Task: estimate the r2SCAN+rVV10 result for Au1 P5 Sb4 (P1, triclinic).
Answer: density 5.75 g/cm³, energy above competing phases 57 meV/atom, cohesive energy 3.25 eV/atom and states at Fermi level 0.18 per eV per atom

Task: estimate the r2SCAN+rVV10 result for F2 Te3 Zr2 (P21/c, monoclinic).
Answer: density 5.65 g/cm³, energy above competing phases 58 meV/atom, cohesive energy 5.12 eV/atom and states at Fermi level 0.12 per eV per atom

Q: What does r2SCAN+rVV10 give for B6 Bi2 O9 (C2, monoclinic)?
A: The density is 4.50 g/cm³, the energy above competing phases is 62 meV/atom and the cohesive energy is 6.25 eV/atom.

Q: What does r2SCAN+U give for rhombohedral vanadium(III) sulfate?
A: The density is 2.94 g/cm³ and the energy above competing phases is -73 meV/atom.